{"formula": "cubic potassium hexafluoromolybdate(III)", "sg": "Fm-3m", "case": "(100) surface plane", "xc": "r²SCAN+U", "remark": "perhaps lowered by a distortion", "γ_surf [J/m2]": 0.47}
{"formula": "trigonal palladium metaarsenate(10-11) surface", "sg": "P-31m", "xc": "r²SCAN", "γ_surf [J/m2]": 1.08}
{"formula": "monoclinic Nb₂PtTe₆(001) surface", "sg": "C2/m", "xc": "r²SCAN+rVV10", "γ_surf [J/m2]": 0.26}
{"formula": "trigonal CoCu₃Al₆(10-10) surface", "sg": "P3m1", "case": "spin polarisation off", "xc": "r²SCAN", "γ_surf [J/m2]": 1.61}
{"formula": "chalcopyrite copper aluminum diselenide(102) surface", "sg": "I-42d", "xc": "r²SCAN", "γ_surf [J/m2]": 0.53}
{"formula": "monoclinic Hf₃CuSi₃(113) surface", "sg": "C2/m", "xc": "r²SCAN", "γ_surf [J/m2]": 1.84}
{"formula": "tetragonal LaY₅Cu₄(211) surface", "sg": "P4/m", "xc": "r²SCAN", "γ_surf [J/m2]": 1.08}
{"formula": "orthorhombic AgInSnS₄(103) surface", "sg": "Imma", "xc": "r²SCAN+rVV10", "remark": "perhaps lowered by a distortion", "γ_surf [J/m2]": 0.59}